Computed values

compound	space group	system	theory	remark	result
WBe12	I4/mmm	DFT-r2SCAN optimised crystal structure	r2SCAN + Boltzmann transport with a constant relaxation time	this method missed its lab check on Hall coefficients for a constant mean free path; a component's sign depends on the scattering that is assumed	low-field ordinary Hall constant at 295 K for a field applied along the a direction (positive if hole-like) 3.10 ×10⁻¹⁰ m³/C; ordinary Hall coefficient R_0 in the low-field limit (T = 295 K, H ∥ c, negative for electrons) 11.0 ×10⁻¹⁰ m³/C; low-field ordinary Hall constant at 295 K, averaged over field directions (positive if hole-like) 5.72 ×10⁻¹⁰ m³/C
H2O2 oxidation of the Si–H bond of the Si model cluster SiH(SiH3)2–H in water	-	extra explicit H2O: 3, etchant: 1 mol/L, reaction type: multistep oxidation	PBE0-D3(BJ)/SMD//B3LYP-D4	this method missed its lab check	Gibbs energy change ΔG for forming the prereaction complex from the separated reactants at 25 °C 30.1 kJ/mol; ΔG_IM relative to the sum of the isolated reactants (adduct intermediate, T = 25 °C) 103.6 kJ/mol; Gibbs energy at 25 °C of the 2nd TS (forming bond H–O, breaking bonds Si–H and O–O) minus that of the separated reactants 132.1 kJ/mol; relative Gibbs energy of the post-reaction complex (25 °C, separated reactants as zero) -382.8 kJ/mol
amorphous SiO2 surface with an OH density of 4.1 nm⁻²	-	tricarbonyl(1,3-cyclohexadiene)ruthenium adsorbed on a full inhibitor layer of butylphosphonic acid (bound by BuPO3H2 + OH* → PC4H10O3* + H2O; 3.4 per nm²), cell footprint 1.45 nm², gas pressure set to 10 Pa	transition-state theory on optB88-vdW//r2SCAN+rVV10	not checked against measurements; one patch of a glass that a learned potential made; the slab has a lower form; with estimated vibrations	common logarithm of the fraction of sites occupied by the intact molecule at equilibrium at 250 °C, disregarding reactions -6.5
Si(100)-(2×1), with one H on each dimer atom	-	etch step (*Ge)2(*SiH)SiF + HF(g) → (*Ge)2SiF2 + *SiH2 (HF breaking the Si-Si dimer bond; Ge in place of two of the site's Si neighbours), 1.18 nm² cell	transition-state theory on rev-vdW-DF2//r2SCAN+rVV10	r2SCAN+rVV10 missed its lab check on barriers	log10 of the reaction rate per free site (s⁻¹) from the gas at 1 Torr and 25 °C -14.5; log10 of the reaction rate per free site (s⁻¹) from the gas at 1 Torr and 250 °C -6.9; log10 of the reaction rate per free site (s⁻¹) from the gas at 1 Torr and 600 °C -2.8; base-10 logarithm of the forward rate constant in s⁻¹ at 25 °C, with the adsorbed state as the initial state -9.9; base-10 logarithm of the forward rate constant in s⁻¹ at 250 °C, with the adsorbed state as the initial state -0.3; base-10 logarithm of the forward rate constant in s⁻¹ at 600 °C, with the adsorbed state as the initial state 4.8
a-Ga2O3 with interstitial H	-	180-atom model no. 2	r2SCAN	a learned potential made the glass; not checked against measurements; the RPA puts such levels lower in energy	+1/-1 charge-state transition level measured downward from the CBM (each charge at its preferred site, non-hydride configurations excluded at -1) -0.12 eV; E_c − E(+1/-1), lowest-energy site for each charge state -0.12 eV
loss of one H atom from adsorbed N2H4 to the Rh(111) surface, leaving NH2NH* and H*, at a chlorine precoverage of 4.0 atoms per nm²	-	lateral cell area: 1.01 nm²	r2SCAN+rVV10//rev-vdW-DF2	the same calculation in rev-vdW-DF2 missed its lab check on clean surfaces' barriers; the slab's lower magnetic state isn't used	activation barrier relative to the adsorbed reactant 1.10 eV; reverse barrier referenced to the products adsorbed separately 1.08 eV; E_TS(covered) − E_TS(clean), both relative to the gas phase 0.10 eV
pristine Cu(111) compared to a-SiO2 with a surface OH density of 4.1 per nm²	-	initial uptake of tetrakis(dimethylamido)zirconium after the inhibitor bis(dimethylamino)dimethylsilane (100 Pa; a layer with a one-molecule gap in each cell wherever it stays), gas-phase precursor at a pressure of 10 Pa	transition-state theory on rev-vdW-DF2//r2SCAN+rVV10 (no better than guessing on published processes)	this method missed its lab check on sticking probabilities; first steps on ideal surfaces, not a film's selectivity; one patch of a glass that a learned potential made; the slab has a lower form; this approach missed its lab check on selectivity; uptake on Cu(111) may be too high; uptake on SiO2 may be too high	log10(R_Cu(111)/R_SiO2) for uptake at 150 °C -0.1; log10(R_Cu(111)/R_SiO2) for uptake at 250 °C -1.1
t-Hf0.5Zr0.5O2:La (P42/nmc) with 6.25% La on the cation sublattice and 1.56% charge-compensating V_O on the O sublattice	-	ε_xx = ε_yy = +2% referred to the polar phase's (111) plane, this phase's own lowest-energy orientation, one SQS realization, Hf15Zr15La2O63	r2SCAN+rVV10	the tetragonal cell is distorted, and is tetragonal only on average	average Bader charge of La 2.15 e; average Bader charge of Hf 2.73 e; average Bader charge of Zr 2.69 e; average Bader charge of O -1.36 e